Simulation summary

SmCo2P2 in I4/mmm
functional: r²SCAN
ρλ along the worst axis: 18.7 ×10⁻¹⁶ Ω m²

AsB2Rh5Sc2 in P4/mbm
functional: r²SCAN
ρλ along the worst axis: 66.8 ×10⁻¹⁶ Ω m²

AuInRh2Sc4 in R-3m
functional: r²SCAN
ρλ along the worst axis: 12.8 ×10⁻¹⁶ Ω m²

NRuZr6 in P-1
functional: r²SCAN
ρλ along the worst axis: 27.8 ×10⁻¹⁶ Ω m²